DFT results

crystal; symmetry; system; theory; remark; result
(Mg, Ta)-codoped w-AlN with Mg on 16.7% and Ta on 8.33% of cation sites; -; (0001) film, +2% epitaxial strain, one Al₃₆Mg₈Ta₄N₄₈ SQS supercell; DFT (LDA); the same calculation in r2SCAN+rVV10 missed its lab check; "ε∞ perpendicular to c 4.95; εzz^∞ (z ∥ c) 5.27"
a-InGaO (In:Ga = 1:5); -; "O atom (bonded to 2 In and 1 Ga; 3.62 Å from the defect) at interstitial H (charge +1; as a hydroxyl; nearest metals Ga at 2.4 Å, Ga at 2.5 Å, In at 2.7 Å, Ga at 2.8 Å and Ga at 3.0 Å)"; HSE06 on r²SCAN geometries; "such values missed their lab check; a learned potential made the glass"; ¹⁷O quadrupolar coupling constant C_Q 6.12 MHz
zinc at the [11̄0] tilt Σ3 (111) symmetric coincidence-site-lattice grain boundary in BCC Mo; -; lowest-energy interstitial site, one solute atom per 0.69 nm²; DFT-r2SCAN; this method missed its lab check; solute segregation energy, referenced to a substitutional site in bulk Mo (negative values favour segregation) -0.13 eV
the reaction Ru(CH3)Cp(CO)2* + O* → Ru(CH3)(CO)2* + cyclo[CH(O)CHCHCHCH]* on Ru(0001); -; -; optB88-vdW//rev-vdW-DF2; "the same calculation in rev-vdW-DF2 missed its lab check; only an estimate, as no saddle converged"; Ea relative to separately adsorbed reactants 1.89 eV
gas-phase reaction ZnH(SiMe3) → ZnH + SiMe3; -; -; r²SCAN-D4//PBE0-D3(BJ); -; bond dissociation enthalpy, ΔH_298 261.2 kJ mol⁻¹
Si-I; -; nearest-neighbor Al_Si–Crᵢ pair, charge +1, spin 2, about Cs symmetry, nucleus: Si with 3 Si at 2.35 to 2.37 Å, 1 Al at 2.55 Å and 1 Cr at 2.65 Å, 2.65 Å from the atom with the most spin, mean of 2 alike; DFT-HSE06; -; "spin-up minus spin-down electron count in the atom's Voronoi cell -0.011 electrons; s-orbital spin population in the atom's PAW sphere -0.004 electrons; PAW-sphere p spin population of the atom -0.015 electrons; d contribution to the site's PAW-sphere spin magnetisation 0.001 electrons"
baddeleyite-type HfO₂; -; point defect Fe_Hf, charge -2, spin 2, about C1 symmetry, nucleus: Hf with 7 O at 1.96 to 2.29 Å, 3.85 Å from the atom with the most spin; PBEsol on HSE06 geometries; "hardly checked against measurements for such a metal; the isotropic part lacks core polarization"; "¹⁷⁷Hf Fermi contact hyperfine interaction 3.96 MHz; b(¹⁷⁷Hf) in A∥ = a + 2b 0.21 MHz"
adsorbate-free Ir (111) facet; -; "surface Ir atom (bonded to 9 Ir, and to Hf of the adsorbate; level with the adsorbate-free surface's top heavy atom; one of 3 alike) beside reacted HfI4 (split into HfI3 (on Ir) and I (on Ir)), adsorption density 0.98 nm⁻²"; RPBE ΔSCF on r²SCAN+rVV10 geometries; "its lab check passed, but had no case like this; other products may be lower"; "binding energy of the Ir 4f7/2 photoemission line (zero at the Fermi level, calibrated using one measured line) 60.34 eV; EB(Ir 4f7/2) − EB(substrate Ir 4f7/2) -0.47 eV"
alpha-Al2O3; R-3c; Se on O's site, net spin 1 μB at charge +1 and 0 μB at charge 0; DD-r²SCAN + one-dimensional multiphonon theory with HSE06 coupling; "one charge is never the lowest (negative U); depends on where the coupling is taken; such values missed their lab check badly, and real capture can be far faster"; hole capture cross section by direct multiphonon emission at room temperature for the defect in charge state 0 5.1e-22 cm²
solid Ru(C5H3BrI)(C5H5) (C5H3BrI has SMILES Brc1c[cH-]cc1I); -; molecular crystal, space group P212121, 4 formula units per primitive cell, hypothetical packing copied from the Fe analogue; rev-vdW-DF2; "this method missed its lab check on differences between like compounds; probably too high, as the crystal has no thermal expansion or disorder"; molar entropy of sublimation at T = 298 K and p = 1 bar 214 J/(mol K)
a-SiO₂ (4.1 OH/nm²); -; "reaction O-H* + Ru(EtCp)(dmpd) → O-Ru(EtCp)* + Hdmpd (Ru(EtCp)(dmpd) = (2,4-dimethylpentadienyl)(ethylcyclopentadienyl)ruthenium) at a full inhibitor layer of acetic acid (bound by AcOH + OH* → C2H3O2* + H2O; 3.4 per nm²), 1.45 nm² slab cell, gas phase at 10 Pa"; transition-state theory on rev-vdW-DF2//r²SCAN+rVV10; "not checked against measurements; crowded by its periodic images; from a constrained structure, not a true saddle; one patch of a glass that a learned potential made; the slab has a lower form; with estimated vibrations"; "log₁₀ of the net reaction rate per surface site (s⁻¹) at 150 °C, side reactions ignored -14.7; log₁₀ of the net reaction rate per surface site (s⁻¹) at 250 °C, side reactions ignored -12.2; log₁₀ of the net reaction rate per surface site (s⁻¹) at 350 °C, side reactions ignored -10.5"
EI fragmentation Mo(CO)₂(PH₃) + e⁻ → [PH₃]⁺ + Mo(CO)₂ + 2e⁻ (gas phase); -; -; PBE0-D3(BJ)//ωB97X-D3(BJ); "not checked against measurements; a ground state's spin is unsure"; thermodynamic threshold energy at 0 K 11.67 eV
loss of SH from Ti(SH)₄ to give Ti(SH)₃ in the gas phase; -; -; ωB97M-V//ωB97X-D3(BJ); "not checked against measurements; unsure, as CCSD(T) disagrees"; 0 K bond dissociation energy 2.83 eV
AlCl adsorbed on Al/Co-terminated CoAl(110); -; -; r²SCAN+rVV10//rev-vdW-DF2; "the same calculation in rev-vdW-DF2 missed its lab check on binding energies; the slab's lower magnetic state isn't used"; "G_ads (harmonic), 10 Pa, 200 °C -2.35 eV; G_ads (harmonic), 10 Pa, 300 °C -2.12 eV; G_ads (harmonic), 10 Pa, 400 °C -1.88 eV"
isolated neutral He–Mo atom pair; -; lowest-energy state found, separate α and β spatial orbitals; scalar-relativistic r²SCAN; -; "twice the total spin projection (2S_z) at 0.7 Å 2; twice the total spin projection (2S_z) at 0.8 Å 2; twice the total spin projection (2S_z) at 0.9 Å 4; twice the total spin projection (2S_z) at 1 Å 4; twice the total spin projection (2S_z) at 1.1 Å 4; twice the total spin projection (2S_z) at 1.2 Å 4"
splitting of adsorbed RhF into rhodium and fluorine adatoms on the (111) face of rhodium already covered with 23.8 boron atoms per square nanometer; -; surface cell area 1.01 nm²; RPBE//rev-vdW-DF2; "the layer has a lower arrangement that the search missed; the saddle has no imaginary mode on a rigid slab; the surface itself rearranges; counts from the reactant's rearranged layer"; difference in gas-referenced transition-state energy between the covered and clean surfaces (covered − clean) -2.51 eV
amorphous-phase InGaZnO₄; -; Zn atom (bonded to 4 O at 1.92 to 2.02 Å), quenched, defect-free, sample ID 8; LAK on r²SCAN geometries; "such values missed their lab check; a learned potential made the glass"; ⁶⁷Zn quadrupole coupling constant (C_Q) 19.2 MHz
gas-phase reaction SiMe2(NMe2)2 + HF → SiMeF(NMe2)2 + CH4; -; -; PBE0-D3(BJ); -; "heat of reaction at 298 K (ΔH, negative if exothermic) -156.1 kJ mol⁻¹; ΔS(298 K, 1 bar) for the reaction 2 J/(mol K)"
beta-Si₃N₄; P6₃/m; point defect Zn_Si, charge -1, spin 1/2, about Cs symmetry, nucleus: N with 3 Si at 1.72 to 1.74 Å, 2.77 Å from the atom with the most spin, mean of 2 alike; DFT-HSE06; -; PAW-sphere p spin population of the atom 0.013 electrons
3C-SiC; F-43m; vacancy of Si, net spin 1 μB at charge +1 and 0 μB at charge 0; r²SCAN + one-dimensional multiphonon theory with HSE06 coupling; "the same atoms are lower as another defect; may be a broken-symmetry spin state; the spin is unsure; one charge would lose its carrier to a band; depends on the cell's size; such values missed their lab check badly, and real capture can be far faster"; hole capture cross section by direct multiphonon emission at room temperature for the defect in charge state 0 4.8e-17 cm²
unimolecular decomposition of C₆F₁₂O(g) to CF₃CFC(O)CF(CF₃)₂(g) and F(g); -; parent molecule: perfluoro(2-methyl-3-pentanone); r²SCAN-D4//ωB97X-D3(BJ); not checked against measurements; 0 K bond dissociation energy 4.32 eV
Si₄₄N₆₂H₂₆ model of a-SiN:H with 20% hydrogen content; -; one NO molecule; r²SCAN on r²SCAN+rVV10 geometries; "not checked against measurements; the glass is a bond-switching model; the search can miss sites where the gas takes an electron or reacts; for the intact gas, which may also react with the glass; in some cells the gas is partly an ion, which semilocal DFT favours, or the gas reacts beyond the saddle, or some of the gas's spin passes to the glass"; gas permeation barrier, taken as the maximum insertion energy along the easiest path through the glass with respect to the free gas (median of 5 supercells) 2.15 eV
Al; Fm3̄m; tensile loading in the [221] direction, uniaxial stress state; DFT-r2SCAN; -; true stress at 15% elongation 7.15 GPa
F⁻-mediated splitting of Si(OH)₃-OSiF₃ (SiO₂ model cluster) at its Si–O bond under aqueous conditions; -; with 3 extra explicit water molecules and 1 M etchant, via an associative route; LC-ωPBE-D3(BJ)/SMD//B3LYP-D4; this method missed its lab check; "effective activation Gibbs energy at 25 °C (maximum rise above the lowest preceding minimum, reactants included) 34.9 kJ mol⁻¹; log10(k_Eyring/s⁻¹) per bond at 25 °C with 1 mol/L etchant 6.7"